Calculated properties

## rhombohedral Hg7 Se5 Te2 [R3m], -1.5% isotropic strain within the (0001) plane
Stillinger-Weber (force field) results
strain energy per atom: 3.142 meV/atom
average in-plane stress (tensile positive): -1.129 GPa

## BaPbSn2O6 [Pmm2], -3% biaxial strain in the (010) plane
PBEsol results
strain energy per atom: 26.43 meV/atom
average in-plane stress (tensile positive): -10.53 GPa

## B1 yttrium nitride, -0.5% isotropic strain within the (111) plane
revTPSS results
strain energy per atom: 0.968 meV/atom
average in-plane stress (tensile positive): -1.887 GPa

## orthorhombic Se8 Ti1 Zr3 [Cmmm], uniaxial strain ∥ [010]: +3%
PET-OMat-S (machine-learned potential) results
strain energy per atom: 8.025 meV/atom
applied uniaxial stress (σ > 0 for tension): 3.199 GPa

## orthorhombic Al4 Ba1 Ca1 Se4 Te4 [C222], uniaxial strain ∥ [010]: +0.75%
PET-OMAD-S (machine-learned potential) results
strain energy per atom: 0.192 meV/atom
applied uniaxial stress (σ > 0 for tension): 0.278 GPa

## monoclinic Ge2 S1 Se5 Sn1 [Cm], +0.8% isotropic strain within the (001) plane
PET-OMat-S+D3(BJ) (machine-learned potential) results
strain energy per atom: 1.189 meV/atom
average in-plane stress (tensile positive): 0.986 GPa

## orthorhombic Co6 Cu1 Ti5 [Immm], +3% uniaxial deformation along [001], cell otherwise fixed
MACE-MPA-0 (machine-learned potential) results
strain energy per atom: 9.019 meV/atom
applied uniaxial stress (σ > 0 for tension): 7.301 GPa

## SnGe3Se3Te [Pm], +3.38% shear strain between [010] and [100]
LDA results
strain energy per atom: 3.592 meV/atom
stress in shear: 1.424 GPa

## BeHg3S4 [P-43m], +2.4% biaxial strain in the (001) plane
PET-OMat-S (machine-learned potential) results
strain energy per atom: 4.958 meV/atom
average in-plane stress (tensile positive): 1.417 GPa

## hexagonal Ir6 Mo1 Nb1 [P-6m2], uniaxial strain ∥ [1-100]: +1.6%
r2SCAN results
strain energy per atom: 5.943 meV/atom
applied uniaxial stress (σ > 0 for tension): 8.109 GPa

## tetragonal Co1 Cu2 La2 Ni1 Si4 [P4mm], biaxially strained by +3% in the (110) plane, cell otherwise fixed
PET-OMat-S (machine-learned potential) results
strain energy per atom: 21.70 meV/atom
average in-plane stress (tensile positive): 6.547 GPa

## TiMo3 [R-3m], +3% biaxial strain in the (11-20) plane, other dimensions held
EAM (force field) results
strain energy per atom: 40.21 meV/atom
average in-plane stress (tensile positive): 12.37 GPa